DFT results

crystal; space group; system; method; result
Ga1 Hf1 Mg1 Zn1; Pmmm; under biaxial strain of +1.5% in the (010) plane; DFT-r2SCAN; "DOS near E_F (about ±0.2 eV) 0.314 states/eV per atom; mean Fermi speed 6.575 10⁵ m/s; strain-induced change in total energy 4.308 meV/atom; average in-plane normal stress (+ tensile, − compressive) 2.588 GPa"
Ge1 S1 Sc2 Te3; R3m; under biaxial strain of +1% in the (0001) plane; OFR2; DOS near E_F (about ±0.2 eV) 0.263 states/eV per atom
Ba2Fe2Rh2As3P; C2; -; DFT-PBEsol; "DOS near E_F (about ±0.2 eV) 0.536 states/eV per atom; isotropic shear modulus μ (Hill approximation) 48.96 GPa; aggregate Young's modulus Y (VRH) 124.0 GPa; Poisson's ratio from the Hill-averaged bulk and shear moduli 0.267; v_L (polycrystal) 4.615 km/s; shear sound speed (polycrystalline) 2.603 km/s"
C1 N3 Ta1 W3; P3m1; -; optB86b-vdW; DOS near E_F (about ±0.2 eV) 0.735 states/eV per atom
Al3 B1 P3 Sb1; P3m1; pressurized to 4 GPa; TM; DOS near E_F (about ±0.2 eV) 0.163 states/eV per atom
C4 Hf1 Mo2 Nb1; Cmmm; -; r²SCAN+SOC; DOS near E_F (about ±0.2 eV) 0.397 states/eV per atom
ordered Ge0.25Si0.75; R-3; -; SCAN; DOS near E_F (about ±0.2 eV) 0.066 states/eV per atom
As4 Mn1 Ru1; P2/m; -; DFT-r2SCAN; "DOS near E_F (about ±0.2 eV) 0.284 states/eV per atom; spin polarization around the Fermi energy -59.76 %; maximum atom-resolved spin moment 2.709 μB"
Al1 In4 P1 Sb4; R3m; -; DFT-r2SCAN; DOS near E_F (about ±0.2 eV) 0.037 states/eV per atom
As1 Cd1 Sb1 Sn1; R3m; -; optB88-vdW; DOS near E_F (about ±0.2 eV) 0.094 states/eV per atom
As1 B4 N2 P1; R3m; +2.4% uniaxial strain parallel to [11-20]; AM05; DOS near E_F (about ±0.2 eV) 0.023 states/eV per atom
In1 Pd1; P63/mmc; -; DFT (LDA); "DOS near E_F (about ±0.2 eV) 0.359 states/eV per atom; mean Fermi speed 8.768 10⁵ m/s"
Ti3RuCN; Imm2; -; HISS; DOS near E_F (about ±0.2 eV) 0.415 states/eV per atom
C1 Nb2 Si1; P63/mmc; -; MS0; DOS near E_F (about ±0.2 eV) 0.324 states/eV per atom
L12 NbRu3; Pm-3m; -; DFT-r2SCAN; "DOS near E_F (about ±0.2 eV) 1.051 states/eV per atom; mean Fermi speed 5.158 10⁵ m/s"
CoGaGe; F-43m; -; PBEsol+SOC; "DOS near E_F (about ±0.2 eV) 0.652 states/eV per atom; mean Fermi speed 5.819 10⁵ m/s"